DFT results

- ordered Hf₀.₅Zr₀.₅ in R3̄m, #166, (011̄8) slab: r²SCAN+D4 γ_surf 1.67 J/m2
- wurtzite BeSe, (112̄0) slab: r²SCAN+rVV10 γ_surf 0.65 J/m2
- CdRe2O8 in P-3m1: HSE06 p-type Fermi surface complexity factor calculated with the HSE06 hybrid functional 6.9, smallest principal hole effective mass (HSE06) 3.24 m_0, HSE06-calculated hole mass mh along the highest-mass direction 5.55 m_0, smallest HSE06-calculated vertical energy distance from the hole band to the next band near the VB edge 0.00 eV, assured valence-band Fermi surface complexity factor Nv*K* from HSE06 3.6, assured HSE06 hole DOS effective mass 7.30 m_0
- CuPt₇ in Fm3̄m, #225: r2SCAN calculated VBM–CBM gap 0.00 eV
- CuRh₃Y₂ in R3̄m, #166: MS2 cell volume per atom 17.1 Å³ per atom
- InAl11O17 in P63/mmc: r2SCAN cell volume per atom 10.7 Å³ per atom
- ordered In₀.₂₅Al₀.₇₅Bi in I4̄2m, #121: r²SCAN, with independent particles extinction coefficient κ of the film at a wavelength of 365 nm 2.80, film RI at 365 nm 4.03
- 2H-MoTe₂ in P6₃/mmc, #194: vdW-DF-cx density 7.88 g/cm^3, ΔE vs. competing phases -87 meV per atom [measured: density 7.7 g/cm³]
- V₂TiC₃ in P3̄m1, #164: r2SCAN compression modulus 301 GPa
- Cd₃Cu₃Ag₃Sb₄S₁₂ in R3, #146: r2SCAN density 4.89 g/cm^3, ΔE vs. competing phases 30 meV per atom, crystal binding energy relative to isolated atoms 3.14 eV/atom
- Ti₂BiKO₆ in Amm2, #38: r2SCAN calculated Eg^dir 3.35 eV [measured: K0.5Bi0.5TiO3 (alloy, P4mm): optical gap 3.01 eV (ceramic, direct, UV-visible)]
- Pt₃Tl₂S₄ in Fddd, #70: r2SCAN magnetic moment 0.00 μB/atom
- Au₂SiO₃ in Cmcm, #63: HSE06 cell volume per atom 19.8 Å³ per atom
- O1-TiLiS₂: r2SCAN (remark: the magnetic order is undecided) magnetic moment 0.22 μB/atom
- Si₁₃As₉ in P2/m, #10: HSE06 calculated VBM–CBM gap 1.49 eV
- FeSeS in Pbca, #61: r²SCAN+rVV10 ΔHf -0.40 eV/atom